r2SCAN meta-GGA predicts that tetragonal MgAgBi (space group P4/nmm) has a density of states within about 0.2 eV of the Fermi energy of 0.146 states/eV per atom. DFT (PBEsol) gives the (11-20) surface of RhCo3Ni2 (space group P3m1) (6.3 Å film) a density of states within about 0.2 eV of the Fermi energy of 1.418 states/eV per atom, a near-EF spin polarization of -54.99 % and a maximum local spin moment of 1.979 μ_B. HSE06 hybrid DFT predicts that the (110) face of cubic LaYNiCu (space group F-43m) (thickness t = 7.3 Å) has a density of states within about 0.2 eV of the Fermi energy of 0.644 states/eV per atom. HSE06 hybrid DFT gives tetragonal Pt2Ag3 (space group I4/mmm) a density of states within about 0.2 eV of the Fermi energy of 0.304 states/eV per atom. HSE06 hybrid DFT predicts that the (110) surface of TaFe (space group Pm-3m) (4.3 Å film) has a density of states within about 0.2 eV of the Fermi energy of 0.510 states/eV per atom, a near-EF spin polarization of -29.63 % and a maximum local spin moment of 2.336 μ_B. r²SCAN+SOC gives the (100) surface of ScZrTiAl (space group P4/nmm) (8.3 Å film) a density of states within about 0.2 eV of the Fermi energy of 1.223 states/eV per atom. DFT (PBEsol) predicts that the (110) face of monoclinic Sc3Te4 (space group C2/m) (thickness t = 3.9 Å) has a density of states within about 0.2 eV of the Fermi energy of 0.965 states/eV per atom. DFT (PBEsol) gives the (110) surface of RuCo2Al (space group Fm-3m) (6.1 Å film) a density of states within about 0.2 eV of the Fermi energy of 0.916 states/eV per atom, a near-EF spin polarization of -23.63 % and a maximum local spin moment of 1.588 μ_B. r²SCAN+rVV10 gives the (110) face of cubic NiSbTe (space group P213) (thickness t = 8.9 Å) a density of states within about 0.2 eV of the Fermi energy of 0.430 states/eV per atom. r²SCAN+SOC gives the (11-20) face of rhombohedral Y3C2 (space group R-3m) (thickness t = 5.4 Å) a density of states within about 0.2 eV of the Fermi energy of 0.312 states/eV per atom. BEEF-vdW predicts that the (10-10) face of hexagonal Mg6PtGa2 (space group P-62m) (thickness t = 13.4 Å) (remark: doubtful) has a density of states within about 0.2 eV of the Fermi energy of 0.350 states/eV per atom. r²SCAN-L predicts that tetragonal BaCuGa3 (space group I4mm) has a density of states within about 0.2 eV of the Fermi energy of 0.409 states/eV per atom.